Heusler LiNi2Sn, -2% (110) biaxial strain | PET-OMAD-S (machine-learned potential) | strain energy: 6.899 meV atom⁻¹ | ⟨σ_∥⟩ (tension positive): -4.457 GPa
ScAlO3 [R3], -0.5% biaxial strain in the (0001) plane | PET-MAD-S 1.6+D3(BJ) (machine-learned potential) | strain energy: 0.724 meV atom⁻¹ | ⟨σ_∥⟩ (tension positive): -2.361 GPa
tr6-calcium digermanide | PBE | elastic modulus C44: 36.97 GPa | ν_VRH: 0.236 | longitudinal sound velocity v_l (polycrystalline): 4.646 km/s | S-wave velocity of the polycrystalline material: 2.731 km/s | Debye temperature Θ_D from the average sound velocity: 312.3 K
monoclinic potassium hexachlorostannate, (010)-plane biaxial strain: +2.4%, cell clamped out of plane | r²SCAN | theoretical electronic band gap: 3.48 eV